DFT results

Crystal & System & Theory & Remark & Adsorption energy of the intact molecule, negative when bound [eV] \\
\hline
bare copper(111) & (1-ethyl-1,4-cyclohexadiene)(ethylbenzene)ruthenium adsorbed on a full inhibitor layer of acetic acid (bound by AcOH → C2H3O2* + ½ H2; 6.7 per nm²), less one molecule per cell,, 1.48 nm² supercell & rev-vdW-DF2//r2SCAN+rVV10 & not checked against measurements & -0.58 \\
TiN(111) with a full monolayer of O at the next-layer N lattice sites and 1/3 ML H bonded to O & HfCl4 adsorbed on a full inhibitor layer of 3-hexyne (bound by hexyne + H* → C6H11*; 3.1 per nm²), less one molecule per cell,, 1.62 nm² supercell & r2SCAN+rVV10 & not checked against measurements & -0.57 \\